Calculated properties

DFT (r2SCAN) run on CdHgZn2S4 [P3m1, No. 156] finished: ΔHf = -0.70 eV per atom
PBE+D3 run on Li2H2PCl [Amm2, No. 38] (remark: doubtful: it includes the strain energy of another functional's geometry) finished: ΔHf = -0.68 eV per atom